Ti(NMe2)4 adsorbed on bare monoclinic ZrO2(-111), coverage 0.75 per nm², intact; RPBE-D3//r2SCAN+rVV10 (remark: not checked against measurements); adsorption energy, defined as E(adsorbate/surface) − E(surface) − E(free adsorbate): -2.36 eV
Si<sub>2</sub>Cl<sub>6</sub> on 1 ML H-capped Si(111) (one H atop each top Si), adsorbed as the whole molecule, 0.87 per square nanometre; r2SCAN+rVV10 (remark: not checked against measurements); adsorption energy, defined as E(adsorbate/surface) − E(surface) − E(free adsorbate): -0.31 eV
adsorbed HF on Si-terminated C54-TiSi<sub>2</sub>(111); r2SCAN+rVV10//rev-vdW-DF2 (remark: the same calculation in rev-vdW-DF2 missed its lab check); energy of adsorption (negative = exothermic): -0.23 eV
Ru(C2H5)Cp(CO)2 adsorbed on Ru(10-15) precovered with 5.9 O per nm², 1.69 nm² of surface per periodic cell; optB88-vdW//rev-vdW-DF2 (remark: the same calculation in rev-vdW-DF2 missed its lab check on clean surfaces; the layer rearranges into a higher form than its reference, and a lower one may exist; the search may have missed a lower arrangement of the layer); energy of adsorption (negative = exothermic): -2.51 eV; shift in adsorption energy vs. the clean surface (positive if weaker): 0.82 eV
iPrOH adsorbed on a free monolayer of h-BN, adsorbed as the whole molecule, 0.74 per square nanometre; RPBE-D3//r2SCAN+rVV10 (remark: not checked against measurements); adsorption energy, defined as E(adsorbate/surface) − E(surface) − E(free adsorbate): -0.27 eV
NH<sub>2</sub>/TiN(100), clean surface, adsorbed as the whole molecule, 0.86 per square nanometre; rev-vdW-DF2 (remark: the same calculation in r2SCAN+rVV10 missed its lab check); adsorption energy, defined as E(adsorbate/surface) − E(surface) − E(free adsorbate): -2.93 eV
Al(CH<sub>3</sub>)<sub>3</sub> on the Al/Sc-terminated (111) surface of Al<sub>3</sub>Sc at an initial Cl coverage of 8.6 atoms nm⁻², 1.16 nm² of surface per periodic cell; optB88-vdW//rev-vdW-DF2 (remark: the same calculation in rev-vdW-DF2 missed its lab check on clean surfaces); energy of adsorption (negative = exothermic): -0.68 eV
CF2 adsorbed on α-cristobalite SiO2(101) with 4.9 F per nm², coverage 0.61 per nm², intact; HSE06-D3//r2SCAN+rVV10 (remark: not checked against measurements; at best metastable, as a reacted form is lower in r2SCAN+rVV10); adsorption energy, defined as E(adsorbate/surface) − E(surface) − E(free adsorbate): -0.20 eV
NO adsorbed on Co/Si-terminated CoSi(100) precovered with 15.4 Si per nm², 1.17 nm² cell; r2SCAN+rVV10//rev-vdW-DF2 (remark: the same calculation in rev-vdW-DF2 missed its lab check on clean surfaces; the surface itself rearranges; the slab's lower magnetic state isn't used); energy of adsorption (negative = exothermic): -3.03 eV; shift in adsorption energy vs. the clean surface (positive if weaker): -0.49 eV
CH3C(CH3)NH adsorbed on Si-terminated hexagonal MoSi2(10-11); RPBE//rev-vdW-DF2 (remark: the same calculation in rev-vdW-DF2 missed its lab check); energy of adsorption (negative = exothermic): -0.69 eV; formation energy relative to CH<sub>4</sub>(g), NH<sub>3</sub>(g) and H<sub>2</sub>(g): 2.79 eV
Mo(CH2CHCH2)Cp(CO)2 adsorbed on Mo(110) precovered with 1.1 (Cp) per nm², 1.75 nm² of surface per periodic cell; rev-vdW-DF2 (remark: this method missed its lab check on clean surfaces; it may split as it lands); energy of adsorption (negative = exothermic): -5.13 eV; shift in adsorption energy vs. the clean surface (positive if weaker): 0.05 eV
CH3CH(CH3)OH adsorbed on Ir(111) precovered with 11.6 F per nm², 1.03 nm² cell; rev-vdW-DF2 (remark: this method missed its lab check on clean surfaces); energy of adsorption (negative = exothermic): -2.29 eV; shift in adsorption energy vs. the clean surface (positive if weaker): -1.42 eV
Ti(NMe2)4 adsorbed on Si0.5Ge0.5(100)-(2×1), with one Cl on each dimer atom, adsorbed as the whole molecule, 0.82 per square nanometre; RPBE-D3//r2SCAN+rVV10 (remark: not checked against measurements; the gap nearly closes, so it's sensitive to the cell and method; one random arrangement of the alloy; at best metastable, as a reacted form is lower in r2SCAN+rVV10); adsorption energy, defined as E(adsorbate/surface) − E(surface) − E(free adsorbate): -0.56 eV
octafluorocyclobutane adsorbed on bare bixbyite Y2O3(111), adsorbed as the whole molecule, 0.52 per square nanometre; ωB97M-V//r2SCAN+rVV10 (remark: not checked against measurements); adsorption energy, defined as E(adsorbate/surface) − E(surface) − E(free adsorbate): -0.69 eV
SiH<sub>2</sub>I<sub>2</sub> on mixed F/NH-terminated β-Si<sub>3</sub>N<sub>4</sub>(0001), 6.0 F and 6.0 NH per nm², adsorbed as the whole molecule, 0.67 per square nanometre; r2SCAN+rVV10 (remark: not checked against measurements); adsorption energy, defined as E(adsorbate/surface) − E(surface) − E(free adsorbate): -0.48 eV
GeH4 adsorbed on bare monoclinic HfO2(-111), coverage 0.76 per nm², intact; RPBE-D3//r2SCAN+rVV10 (remark: not checked against measurements); adsorption energy, defined as E(adsorbate/surface) − E(surface) − E(free adsorbate): -0.36 eV
CO<sub>2</sub> surface species on a TaSi<sub>2</sub>(10-12) slab with silicon termination; optB88-vdW//rev-vdW-DF2 (remark: the same calculation in rev-vdW-DF2 missed its lab check; the surface itself rearranges; some starts fell apart, so it may be short-lived); energy of adsorption (negative = exothermic): -0.71 eV; formation energy relative to H<sub>2</sub>O(g), CH<sub>4</sub>(g) and H<sub>2</sub>(g): 1.17 eV
Al-terminated RuAl(100) slab with adsorbed cyclo[CH<sub>2</sub>CH<sub>2</sub>CH<sub>2</sub>CH<sub>2</sub>CHCH]; r2SCAN+rVV10//rev-vdW-DF2 (remark: the same calculation in rev-vdW-DF2 missed its lab check); energy of adsorption (negative = exothermic): -0.68 eV; formation energy (reference species: CH<sub>4</sub>(g), H<sub>2</sub>(g)): 5.23 eV
HfCl<sub>4</sub>(ads) on bare α-phase Al<sub>2</sub>O<sub>3</sub>(0001), adsorbed as the whole molecule, 0.73 per square nanometre; RPA+rSE@PBEsol//r2SCAN+rVV10 (remark: not checked against measurements; at best metastable, as a reacted form is lower in r2SCAN+rVV10); adsorption energy, defined as E(adsorbate/surface) − E(surface) − E(free adsorbate): -4.35 eV
SiHCl3 adsorbed on fluorinated wurtzite ZnO(10-10), with 11.9 F per nm², coverage 0.75 per nm², intact; RPBE-D3//r2SCAN+rVV10 (remark: not checked against measurements; the surface is metastable, as it has a lower form; at best metastable, as a reacted form is lower in r2SCAN+rVV10); adsorption energy, defined as E(adsorbate/surface) − E(surface) − E(free adsorbate): -0.34 eV
SiCl<sub>4</sub>/AlN(10-10), clean surface, adsorbed as the whole molecule, 1.08 per square nanometre; HSE06-D3//r2SCAN+rVV10 (remark: not checked against measurements; at best metastable, as a reacted form is lower in r2SCAN+rVV10); adsorption energy, defined as E(adsorbate/surface) − E(surface) − E(free adsorbate): -0.98 eV
CpH adsorbed on bare CoSi2(111), ending in a Si-Co-Si trilayer, adsorbed as the whole molecule, 0.91 per square nanometre; r2SCAN+rVV10 (remark: not checked against measurements); adsorption energy, defined as E(adsorbate/surface) − E(surface) − E(free adsorbate): -1.55 eV
DMATMS/Ni(111) adsorption system with a bare substrate surface, adsorbed as the whole molecule, 1.20 per square nanometre; r2SCAN+rVV10 (remark: this method missed its lab check); adsorption energy, defined as E(adsorbate/surface) − E(surface) − E(free adsorbate): -1.18 eV
ZrCl4 adsorbed on diamond(100)-(2×1), with one H on each dimer atom, coverage 0.99 per nm², intact; HSE06-D3//r2SCAN+rVV10 (remark: not checked against measurements); adsorption energy, defined as E(adsorbate/surface) − E(surface) − E(free adsorbate): -0.50 eV